According to optB88-vdW//rev-vdW-DF2, COOH adsorbed on the (321) face of molybdenum with an existing adlayer of 1.8 acac/nm² (1.67 nm² cell, acac: acetylacetonate) (remark: the same calculation in rev-vdW-DF2 missed its lab check on clean surfaces; the layer has a lower arrangement that the search missed) has a formation energy (against H2O(g), CH4(g) and H2(g)) of 0.24 eV.
At the rev-vdW-DF2 level, NH2 adsorbed on Rh(211) precovered with 2.8 CH2CHCH2 per nm² (1.07 nm² cell) shows a net Bader charge on the adsorbate of -0.29 e, a work function change on adsorption of -0.26 eV and a highest harmonic wavenumber of the adsorbate of 3429 cm-1.